Simulation summary

At the LAK on r²SCAN geometries level, an O atom (neighbours In at 2.06 Å (which has 3 O), Ga at 2.12 Å (5 O), In at 2.15 Å (6 O), In at 2.34 Å (5 O); 3.04 Å from the defect) at an O vacancy (charge +1; the missing O was bonded to 1 In, 1 Ga and 1 Zn; nearest metals In at 1.8 Å, Zn at 2.0 Å, Ga at 2.8 Å, In at 3.6 Å and Zn at 4.0 Å) in low-density a-InGaZnO₄ (ρ = 4.75 g/cm³) (remark: a learned potential made the glass; this form is never the stable one in HSE06) shows an integrated s spin density within the atom's PAW sphere of 0.004 electrons and a p-electron spin moment of the atom within its PAW sphere of 0.069 electrons.